DFT results

AlCNi$_3$ (Pm-3m), +3% [110] uniaxial strain
functional: PET-OMAD-S (machine-learned potential)
strain energy per atom: 4.673 meV per atom
σ (uniaxial, tension positive): 4.733 GPa

CoNiAu$_2$Sn$_4$ (P2/m), under biaxial strain of +1% in the (100) plane
functional: DFT-r2SCAN
D(E) averaged from about 0.2 eV below to about 0.2 eV above E$_F$: 0.461 states/eV per atom
strain energy per atom: 2.189 meV per atom
mean in-plane normal stress in the tension-positive convention: 1.863 GPa

strontium aluminum niobate (P4/mmm), under biaxial strain of -3% in the (100) plane
functional: rSCAN
average volume per atom: 11.7 Å³/atom

TaMoSe4 (P-6m2)
functional: rev-vdW-DF2
average volume per atom: 21.5 Å³/atom